| Crystal | Symmetry | Method | Mean atomic volume [Å3/atom] |
|---|---|---|---|
| orthorhombic Y₂RhPtGa₂ | Pmn2₁, no. 31 | PBE | 19.5 |